DFT results

monoclinic Ga4GeO8(001)/loellingite FeAs2(101) heterojunction, lattice match 3 by r²SCAN+rVV10 with HSE06 band edges → valence offset (film less substrate) -3.29 eV, conduction offset (film less substrate) -0.369 eV
cubic ZrOS(110)/orthorhombic AlInN2(100) [wurtzite (11-20)] heterojunction by r²SCAN+rVV10 with HSE06 band edges → valence offset (film less substrate) -0.0936 eV, conduction offset (film less substrate) 0.874 eV
tetragonal CsAuCl3(001)/tetragonal ZnGa2S4(100) heterojunction by r²SCAN+rVV10 with HSE06 band edges → valence offset (film less substrate) 2.42 eV, conduction offset (film less substrate) -0.312 eV
I4/mmm OsAl2(001) on F-43m GaSb(100) by r²SCAN+rVV10 with HSE06 band edges → valence offset (film less substrate) -0.620 eV, conduction offset (film less substrate) -0.200 eV